Simulation summary

| formula | symmetry | system | theory | result |
|---|---|---|---|---|
| CsKSn2Sb2 | P3m1 | temperature: 300, bands: hse06, carriers: electrons, doping: 19 | strained cells' stresses (r²SCAN+rVV10) | longitudinal elastic constant supplied to AMSET 45 GPa |
| Sc2HfTaCN3 | P4mm | - | DFT (r2SCAN) | volume per atom 11.3 Å³/atom |